Computed values

CHCNCH* fragmentation step giving CHNC* + CH* on an Ru(10-11) slab; harmonic transition-state theory on optB88-vdW//rev-vdW-DF2 (remark: the same calculation in rev-vdW-DF2 missed its lab check on barriers); log₁₀ of the forward rate constant k_f (s⁻¹) at 200 °C: 5.2; log₁₀ of the forward rate constant k_f (s⁻¹) at 300 °C: 6.6; log₁₀ of the forward rate constant k_f (s⁻¹) at 400 °C: 7.6; log10 of the reverse reaction rate per site in s⁻¹ at unit coverages and 300 °C: -0.9